When CoFe<sub>5</sub> in Amm2 (fixed CoNi<sub>5</sub> cell) is calculated with DFT-PBEsol (remark: doubtful), the nearest-neighbor distance averaged over all atoms is 2.439 angstrom and the average nearest-neighbor distance at the 12-coordinate Fe site is 2.450 angstrom.
When CsScZnF<sub>6</sub> in P312 is calculated with DFT-PBEsol, the volume per atom is 18.4 A^3/atom.
When W<sub>3</sub>Ni<sub>4</sub> in I4/mmm is calculated with DFT-PBEsol, the DOS within ~0.2 eV of E<sub>F</sub> is 0.935 states/eV per atom.
We ran DFT (LDA) on CdGa<sub>2</sub>HfO<sub>6</sub> in P-6m2 and found that its DOS within ~0.2 eV of E<sub>F</sub> is 0.106 states/eV per atom.
When Nb2Co in P-3m1 (-2% biaxial strain in the (0001) plane) is calculated with DFT-PBEsol, the magnetic moment per atom is 0.31 Bohr magnetons per atom.
We ran PET-OMAD-S (machine-learned potential) on AlB2N2P in P3m1 (remark: without LO-TO splitting) and found that its highest optical phonon frequency at Γ is 1092 cm^-1.
When NiSeTe in P2<sub>1</sub>3 is calculated with PET-OMat-S (machine-learned potential), the ΔH<sub>f</sub> is -0.20 eV atom⁻¹.
We ran DFT-PBEsol on BaLa<sub>2</sub>Se<sub>3</sub> in P-3m1 and found that its ΔH<sub>f</sub> is -2.03 eV atom⁻¹.
We ran DFT (LDA) on Zr2Sn in P63/mmc and found that its DOS within ~0.2 eV of E<sub>F</sub> is 0.498 states/eV per atom.
When HfAgSi<sub>2</sub> in P4/nmm (fixed HfCuSi<sub>2</sub> cell) is calculated with HISS, the elastic constant C<sub>44</sub> is 117.8 GPa, the Poisson's ratio (Hill) is 0.270, the speed of sound (longitudinal, polycrystalline) is 6.014 km/s, the polycrystalline shear wave velocity is 3.378 km/s and the Debye characteristic temperature from elastic data is 453.6 K.
When Fe8Co3Pt2Ni3 in Amm2 is calculated with PET-OMat-S (machine-learned potential), the ΔH<sub>f</sub> is -0.05 eV atom⁻¹.
We ran r2SCAN0 on ordered Zr<sub>0.25</sub>Ti<sub>0.75</sub>S<sub>2</sub> in R-3m and found that its calculated bandgap energy is 1.63 eV.
When ZrNbGa in I4/mmm is calculated with PET-OMAD-S (machine-learned potential), the elastic constant C<sub>44</sub> is 50.86 GPa and the Poisson's ratio (Hill) is 0.357.
When ZnGa<sub>2</sub>AsPO<sub>7</sub> in R3 is calculated with DFT-PBEsol (remark: doubtful), the hole eff. mass (directional harmonic avg.) is 5.466 m_0.
When Al8P5Bi3 in Amm2 is calculated with PET-OMat-S (machine-learned potential), the ΔH<sub>f</sub> is -0.27 eV atom⁻¹.
When Sr<sub>4</sub>Ti<sub>3</sub>O<sub>10</sub> in I4/mmm (6 GPa) is calculated with rigid-ion Morse (force field), the volume per atom is 12.3 A^3/atom.